Within PBE, CsVMoCl6 [P3m1] is found to have a mean atomic volume of 32.4 A^3/atom.

LaRhP [I-4m2] was studied in PBE, where its mean atomic volume equals 20.8 A^3/atom.

Within r2SCAN, RbRuI3 [P63/mmc] is found to have a mean atomic volume of 36.8 A^3/atom.

Within r2SCAN, KSrRuO4 [Cmcm] is found to have a mean atomic volume of 13.8 A^3/atom.

FrTlLu2Se4 [P2/m] was studied in HSEsol, where its mean atomic volume equals 29.3 A^3/atom.

ordered RaTe0.8Se0.2 [I4/m] was studied in r²SCAN+rVV10, where its mean atomic volume equals 45.4 A^3/atom.

HfCrB4 [Cmmm] was studied in r2SCAN, where its mean atomic volume equals 8.9 A^3/atom.

Within PBE, K3NaSe [Pm-3m] is found to have a mean atomic volume of 52.8 A^3/atom.